DFT results

Zn + Tc system (two neutral atoms in free space), lowest-energy electronic solution found, interaction potential in units of the bare nucleus–nucleus Coulomb energy | scalar-relativistic r2SCAN (remark: not checked against measurements; r2SCAN's free Tc atom has a configuration that isn't the lowest in CCSD(T)) | V(r)/[Z₁Z₂e²/(4πε₀r)] at a separation of 1 Å 0.00716 | V(r)/[Z₁Z₂e²/(4πε₀r)] at a separation of 1.1 Å 0.00503 | V(r)/[Z₁Z₂e²/(4πε₀r)] at a separation of 1.2 Å 0.00353 | V(r)/[Z₁Z₂e²/(4πε₀r)] at a separation of 1.3 Å 0.00248 | V(r)/[Z₁Z₂e²/(4πε₀r)] at a separation of 1.4 Å 0.00175 | V(r)/[Z₁Z₂e²/(4πε₀r)] at a separation of 1.5 Å 0.00120
Y + Hg system (two neutral atoms in free space), lowest-energy electronic solution found, interaction potential in units of the bare nucleus–nucleus Coulomb energy | scalar-relativistic r2SCAN (remark: not checked against measurements) | V(r)/[Z₁Z₂e²/(4πε₀r)] at a separation of 2.4 Å 4.61e-05 | V(r)/[Z₁Z₂e²/(4πε₀r)] at a separation of 2.6 Å 1.03e-05 | V(r)/[Z₁Z₂e²/(4πε₀r)] at a separation of 2.8 Å -1.03e-05 | V(r)/[Z₁Z₂e²/(4πε₀r)] at a separation of 3 Å -1.94e-05
an isolated pair of neutral Si and Sb atoms, lowest electronic state found, the interaction energy over the bare nuclei's repulsion | scalar-relativistic r2SCAN (remark: not checked against measurements) | V(r)/[Z₁Z₂e²/(4πε₀r)] at a separation of 0.25 Å 0.186 | V(r)/[Z₁Z₂e²/(4πε₀r)] at a separation of 0.3 Å 0.149 | V(r)/[Z₁Z₂e²/(4πε₀r)] at a separation of 0.35 Å 0.121 | V(r)/[Z₁Z₂e²/(4πε₀r)] at a separation of 0.45 Å 0.0789 | V(r)/[Z₁Z₂e²/(4πε₀r)] at a separation of 0.5 Å 0.0649 | V(r)/[Z₁Z₂e²/(4πε₀r)] at a separation of 0.6 Å 0.0460
Be + Si system (two neutral atoms in free space), lowest-energy electronic solution found, interaction potential in units of the bare nucleus–nucleus Coulomb energy | scalar-relativistic r2SCAN (remark: not checked against measurements) | V(r)/[Z₁Z₂e²/(4πε₀r)] at a separation of 0.25 Å 0.289 | V(r)/[Z₁Z₂e²/(4πε₀r)] at a separation of 0.3 Å 0.245 | V(r)/[Z₁Z₂e²/(4πε₀r)] at a separation of 0.35 Å 0.206 | V(r)/[Z₁Z₂e²/(4πε₀r)] at a separation of 0.4 Å 0.172 | V(r)/[Z₁Z₂e²/(4πε₀r)] at a separation of 0.45 Å 0.142 | V(r)/[Z₁Z₂e²/(4πε₀r)] at a separation of 0.5 Å 0.118